| crystal | method | interface energy [J/m²] |
|---|---|---|
| nickel disilicide/silicon(110) metal-semiconductor junction, with Al segregated at the interface | r2SCAN | 0.61 |